Simulation summary

(CH3)3CNH2* → CH3C(CH2)(CH3)NH2* + H* on Rh(111) with 2.5 Me-amd per nm², 1.57 nm² cell, Me-amd: N,N'-dimethylacetamidinate; harmonic transition-state theory on r²SCAN+rVV10//rev-vdW-DF2 (remark: the same calculation in rev-vdW-DF2 missed its lab check on clean surfaces' barriers; any barrier to entering the layer is left out; the slab's lower magnetic state isn't used; may be too fast, as any rise to the separated fragments isn't counted); log10 of the reaction probability per collision from the gas (300 °C, if the layer doesn't block it) -0.1
the reaction Mo(CH2CHCH2)Cp(CO)2* → MoCp(CO)2* + CH2CHCH2* on Mo(321) precovered with 1.8 (Cp) per nm², 1.67 nm² cell; harmonic transition-state theory on rev-vdW-DF2 (remark: this method missed its lab check on clean surfaces' barriers; the barrier may be far too high, as the path may not begin at the reactant's lowest pose; DFT didn't follow the whole path; may be too fast, as any rise to the separated fragments isn't counted); log10 of the reaction probability per collision from the gas (300 °C, if the layer doesn't block it) 0.0
bond-breaking step HCHO* → HCO* + hydrogen adatom on iridium (111) with a preadsorbed PF3 density of 2.9 nm⁻², 1.03 nm² surface supercell; harmonic transition-state theory on optB88-vdW//rev-vdW-DF2 (remark: the same calculation in rev-vdW-DF2 missed its lab check on clean surfaces' barriers; any barrier to entering the layer is left out; the saddle is mainly another motion than the bond's breaking); log10 of the reaction probability per collision from the gas (300 °C, if the layer doesn't block it) 0.0
N2H4(a) → NH2NH(a) + H(a) on Ru(0001) precovered with 1.3 2,4-dimethylpentadienyl/nm², 1.59 nm² cell, dmpd: 2,4-dimethylpentadienyl; harmonic transition-state theory on optB88-vdW//rev-vdW-DF2 (remark: the same calculation in rev-vdW-DF2 missed its lab check on clean surfaces' barriers; any barrier to entering the layer is left out); log10 of the reaction probability per collision from the gas (300 °C, if the layer doesn't block it) 0.0